Computed values

pristine NiAl (110) facet, surface Ni atom (bonded to 6 Al and 4 Ni, and to S of the adsorbate; level with the adsorbate-free surface's top heavy atom) beside intact adsorbed EtSH, coverage 1.08 per nm² / PBEsol ΔSCF on r²SCAN+rVV10 geometries (remark: its lab check passed, but had no case like this) / core-level Ni 2p3/2 binding energy (from the Fermi level, calibrated to one measured line): 852.81 eV / core-level Ni 2p3/2 binding-energy shift (relative to the substrate's own line): -0.07 eV